Computed values

formula  space group  case  theory  density of states within about 0.2 eV of the Fermi level [states/eV per atom]
C1 N1 Zr4(1 1 0) surface  I41md  8.1-Å-thick slab  v2-sregTM  0.829
L12 AgCu3  Pm-3m  (111) surface, 4.3 Å film  DFT (PBEsol)  0.294